DFT results

antiparallel-stacked bilayer SnS2 (AbC CbA) (biaxially strained by +2%, stacking written from the bottom layer up, anion sites capitalized) was studied in rev-vdW-DF2 (remark: not checked against measurements; sensitive to the choice of valence shells), where its total energy minus that of the AbC AcB-stacked structure equals 92.34 meV per unit cell and its distance from the top atomic plane of the lower layer to the bottom atomic plane of the upper layer equals 3.726 Å.
Within rev-vdW-DF2, an antiparallel bilayer of SnSe2 in AbC CbA stacking (sites lettered from the bottom, anions in capitals) (remark: not checked against measurements; sensitive to the choice of valence shells) is found to have a total energy minus that of the AbC AcB-stacked structure of 107.55 meV per unit cell and a distance from the top atomic plane of the lower layer to the bottom atomic plane of the upper layer of 3.804 Å.
an antiparallel bilayer of HfSe2 with its upper layer shifted 1/6 of the cell's long diagonal from AbC CbA stacking (at -4% biaxial strain, sites lettered from the bottom, anions in capitals, AbC AcB is at 1/3) was studied in r²SCAN+rVV10 (remark: not checked against measurements), where its total energy minus that of the AbC AcB-stacked structure equals 39.78 meV per unit cell, its distance from the top atomic plane of the lower layer to the bottom atomic plane of the upper layer equals 3.461 Å and its electrostatic potential difference (vacuum above minus vacuum below) equals 17.5 mV.
Within optB86b-vdW, antiparallel-stacked bilayer HfS2 (AbC CbA) (biaxially strained by -4%, stacking written from the bottom layer up, anion sites capitalized) (remark: not checked against measurements; sensitive to the choice of valence shells) is found to have a total energy minus that of the AbC AcB-stacked structure of 58.33 meV per unit cell and a distance from the top atomic plane of the lower layer to the bottom atomic plane of the upper layer of 3.450 Å.